Calculated properties

Compound; Symmetry; Case; Method; Remark; Result
GaAlN2; P3m1; +0.5% biaxial strain in the (0001) plane; PBE; -; mean atomic volume 11 Å^3/atom
Ge3C; P-6m2; -; PBEsol; without LO-TO splitting; highest Γ-point phonon frequency 799 cm-1
Pd5RuGe3; Amm2; -; BLYP; -; theoretical energy gap 0.0 eV
TiNbMoSi6; P2; -; PBEsol; -; "shortest Nb–neighbor distance in the first coordination shell 2.588 angstrom; longest Nb bond length in the first coordination shell 2.749 angstrom"
Sr2CaO3; P-3m1; +2.4% biaxial strain in the (0001) plane, other dimensions held; revPBE+D3; without LO-TO splitting; highest Γ-point phonon frequency 445 cm-1
GeSi2; Imm2; +1.6% biaxial strain in the (001) plane, other dimensions held; GFN1-xTB (tight binding); -; min. optical phonon freq. at Γ (imag. as negative) 89.94 cm-1
Mg3Co5O8; Pm; -; PBEsol; not the ground state; largest local spin magnetic moment μ_spin 2.586 μ_B
KNbO3; Amm2; -; GW (G0W0@PBEsol); -; theoretical energy gap 3.5 eV